Simulation summary

Compound  Space group  Method  Remark  Result
Ca2NiIrO6  P21/c  r²SCAN  -  largest atomic moment 1.56 μB; magnetisation 0.00 T; lead of parallel spins over the best other order -60 meV per magnetic atom
Ta2ZnGa5  P-4m2  r²SCAN  -  bulk modulus 144 GPa
1T-titanium disulfide  -  r²SCAN+rVV10  -  barrier to sliding 3.29 meV/Å²; barrier to sliding, at the harder gap if there are two 3.29 meV/Å²
Cd$_2$Si$_2$AsP$_3$  No. 5  r²SCAN  -  volume 21.9 Å³ per atom
BiSc$_3$Te$_2$  No. 12  r²SCAN+rVV10  -  elongation of the equilibrium shape 1; flatness of the equilibrium shape 1; share of the equilibrium shape on its main form of face 67 %; mean surface energy of the equilibrium shape 0.59 J/m²; formation energy of a 5 nm particle -1.016 eV per atom; sphericity of the equilibrium shape 0.81
Ti$_2$WIn  No. 123  r²SCAN+rVV10  -  density 9.50 g/cm³; energy above competing phases -35 meV/atom; cohesive energy 5.44 eV/atom; states at Fermi level 0.59 per eV per atom
Cd$_2$Ga$_2$Se$_5$  No. 4  HSE  -  computed least direct gap 2.21 eV; computed band gap with spin-orbit coupling 2.08 eV
O3-potassium chromium disulfide  -  r²SCAN+rVV10  the magnetic order is undecided  magnetic moment 0.75 μB per atom